Formula & System & Method & Remark & Result \\
\hline
gas-phase silylation reaction HfCl$_4$ + Si$_2$Cl$_6$ → Hf(SiCl$_3$)Cl$_3$ + SiCl$_4$ & - & ωB97X-D3(BJ) & - & activation entropy at 298 K and 1 bar (from separated reactants, singlet path) -187.3 J/(mol K); zero-point contribution to the activation enthalpy (from separated reactants, singlet path) 2.8 kJ/mol \\
gas-phase reaction between SiCl$_4$ and GeH$_3$ yielding SiCl$_3$ and GeH$_3$Cl by abstraction & - & ωB97X-D3(BJ) & - & activation entropy at 298 K and 1 bar (from separated reactants, doublet path) -113.8 J/(mol K); zero-point contribution to the activation enthalpy (from separated reactants, doublet path) 2.7 kJ/mol \\
gas-phase ligand transfer Ti(CH$_3$CH(CH$_3$)O)4 + Si$_2$H$_6$ -> TiH(CH$_3$CH(CH$_3$)O)3 + CH$_3$CH(CH$_3$)OSiH$_2$SiH$_3$ & - & ωB97X-D3(BJ) & - & activation entropy at 298 K and 1 bar (from separated reactants, singlet path) -199.1 J/(mol K); zero-point contribution to the activation enthalpy (from separated reactants, singlet path) 9.9 kJ/mol \\
the gas-phase abstraction RhH(CO)4 + Cl → Rh(CO)4 + HCl & - & ωB97X-D3(BJ) & - & activation entropy at 298 K and 1 bar (from separated reactants, doublet path) -99.4 J/(mol K); zero-point contribution to the activation enthalpy (from separated reactants, doublet path) -6.7 kJ/mol \\
the gas-phase reaction AlH2(iPr-amd) → AlH(CH3CH(CH3)NC(CH2)NCH(CH3)CH3) + H2 & iPr-amd: N,N'-diisopropylacetamidinate & PBE0-D3(BJ) & the same calculation in ωB97M-V missed its lab check on main-group barriers & activation entropy at 298 K and 1 bar (one step) -30 J/(mol K) \\
the gas-phase ligand exchange WF6 + GeH4 → WHF5 + GeH3F & - & ωB97X-D3(BJ) & - & activation entropy at 298 K and 1 bar (from separated reactants, singlet path) -127.9 J/(mol K); zero-point contribution to the activation enthalpy (from separated reactants, singlet path) 9.0 kJ/mol \\
gas-phase silylation MoHCp(CO)3 + Si2H6 → Mo(SiH3)Cp(CO)3 + SiH4 & - & ωB97X-D3(BJ) & - & activation entropy at 298 K and 1 bar (from separated reactants, singlet path) -177.5 J/(mol K); zero-point contribution to the activation enthalpy (from separated reactants, singlet path) 4.8 kJ/mol \\
gas-phase silylation Co(EtCp)2 + SiH4 → Co(EtCp)(SiH3) + EtCpH & EtCpH: 1-ethylcyclopentadiene & ωB97X-D3(BJ) & - & activation entropy at 298 K and 1 bar (from separated reactants, quartet path) -117.4 J/(mol K); zero-point contribution to the activation enthalpy (from separated reactants, quartet path) -4.0 kJ/mol \\
gas-phase reaction SiBr$_2$I$_2$ + HI → SiBrI$_3$ + HBr & - & ωB97X-D3(BJ) & - & activation entropy at 298 K and 1 bar (from separated reactants, singlet path) -148.1 J/(mol K); zero-point contribution to the activation enthalpy (from separated reactants, singlet path) -1.3 kJ/mol \\
the gas-phase protolysis Ta(CH3)Cl2F2 + HF → TaCl2F3 + CH4 & - & ωB97X-D3(BJ) & - & activation entropy at 298 K and 1 bar (from separated reactants, singlet path) -159.3 J/(mol K); zero-point contribution to the activation enthalpy (from separated reactants, singlet path) 2.4 kJ/mol \\
ligand redistribution BBr$_3$(g) + SiH$_2$Cl$_2$(g) → BHBr$_2$(g) + SiHBrCl$_2$(g) & - & ωB97X-D3(BJ) & - & activation entropy at 298 K and 1 bar (from separated reactants, singlet path) -169.1 J/(mol K); zero-point contribution to the activation enthalpy (from separated reactants, singlet path) 6.1 kJ/mol \\
gas-phase protolysis MoH2(EtCp)2 + HCOOH → MoH2(EtCp)(HCOO) + EtCpH & EtCpH: 1-ethylcyclopentadiene & ωB97X-D3(BJ) & - & activation entropy at 298 K and 1 bar (from separated reactants, singlet path) -178.8 J/(mol K); zero-point contribution to the activation enthalpy (from separated reactants, singlet path) 1.1 kJ/mol \\
CpRh(C4H6) + CH$_3$SH gas-phase protolysis to Rh(CH$_2$CHCHCH$_2$)(CH$_3$S) + CpH & - & ωB97X-D3(BJ) & - & activation entropy at 298 K and 1 bar (from separated reactants, singlet path) -169.1 J/(mol K); zero-point contribution to the activation enthalpy (from separated reactants, singlet path) -5.4 kJ/mol \\
vapour-phase ligand metathesis Pt(CH$_3$)$_2$(1,5-C8H12) + TiCl$_4$ → Pt(CH$_3$)Cl(1,5-C8H12) + Ti(CH$_3$)Cl$_3$ & cod: 1,5-cyclooctadiene & ωB97X-D3(BJ) & - & activation entropy at 298 K and 1 bar (from separated reactants, singlet path) -200.1 J/(mol K); zero-point contribution to the activation enthalpy (from separated reactants, singlet path) 5.8 kJ/mol \\
gas-phase reaction TaFI$_4$ + HF → TaF$_2$I$_3$ + HI & - & ωB97X-D3(BJ) & - & activation entropy at 298 K and 1 bar (from separated reactants, singlet path) -139.0 J/(mol K); zero-point contribution to the activation enthalpy (from separated reactants, singlet path) -6.7 kJ/mol \\
the gas-phase protolysis MoO2Cl2 + CH3C(O)OH → MoO2(CH3C(O)O)Cl + HCl & - & ωB97X-D3(BJ) & - & activation entropy at 298 K and 1 bar (from separated reactants, singlet path) -174.9 J/(mol K); zero-point contribution to the activation enthalpy (from separated reactants, singlet path) -7.0 kJ/mol \\
gas-phase silylation reaction VOCl$_3$ + SiHCl$_3$ → VO(SiCl$_3$)Cl$_2$ + HCl & - & ωB97X-D3(BJ) & - & activation entropy at 298 K and 1 bar (from separated reactants, singlet path) -162.4 J/(mol K); zero-point contribution to the activation enthalpy (from separated reactants, singlet path) -6.5 kJ/mol \\
gas-phase reaction between SnCl$_2$ and GeH$_3$ yielding SnCl and GeH$_3$Cl by abstraction & - & ωB97X-D3(BJ) & - & activation entropy at 298 K and 1 bar (from separated reactants, doublet path) -147.7 J/(mol K); zero-point contribution to the activation enthalpy (from separated reactants, doublet path) 7.9 kJ/mol \\
the gas-phase protolysis Al(C2H5)Cl2 + HCl → AlCl3 + C2H6 & - & ωB97X-D3(BJ) & - & activation entropy at 298 K and 1 bar (from separated reactants, singlet path) -145.6 J/(mol K); zero-point contribution to the activation enthalpy (from separated reactants, singlet path) 0.8 kJ/mol \\
the gas-phase protolysis YCp3 + CH3OH → Y(CH3O)Cp2 + CpH & - & ωB97X-D3(BJ) & - & activation entropy at 298 K and 1 bar (from separated reactants, singlet path) -150.0 J/(mol K); zero-point contribution to the activation enthalpy (from separated reactants, singlet path) -11.5 kJ/mol \\
gas-phase reaction Ga(CH$_3$)(NH$_2$)$_2$ + NH$_3$ → Ga(NH$_2$)$_3$ + CH$_4$ & - & ωB97X-D3(BJ) & - & activation entropy at 298 K and 1 bar (from separated reactants, singlet path) -150.9 J/(mol K); zero-point contribution to the activation enthalpy (from separated reactants, singlet path) -4.2 kJ/mol \\
ligand redistribution HfH$_3$(CH$_3$O)(g) + SiH$_4$(g) → HfH$_4$(g) + SiH$_3$OCH$_3$(g) & - & ωB97X-D3(BJ) & - & activation entropy at 298 K and 1 bar (from separated reactants, singlet path) -139.4 J/(mol K); zero-point contribution to the activation enthalpy (from separated reactants, singlet path) 9.4 kJ/mol \\
Ir(C$_2$H$_4$)(acac) + CH$_3$OH → IrH(C$_2$H$_4$)(CH$_3$O)(acac) (gas phase, oxidative addition) & acac: acetylacetonate & ωB97X-D3(BJ) & - & activation entropy at 298 K and 1 bar (from separated reactants, singlet path) -178.0 J/(mol K); zero-point contribution to the activation enthalpy (from separated reactants, singlet path) -3.2 kJ/mol \\
homogeneous gas reaction in which IrH(PF$_3$)$_3$ oxidatively adds CH$_3$CH$_2$I to afford IrH(C$_2$H$_5$)I(PF$_3$)$_3$ & - & ωB97X-D3(BJ) & - & activation entropy at 298 K and 1 bar (from separated reactants, singlet path) -197.7 J/(mol K); zero-point contribution to the activation enthalpy (from separated reactants, singlet path) 1.7 kJ/mol \\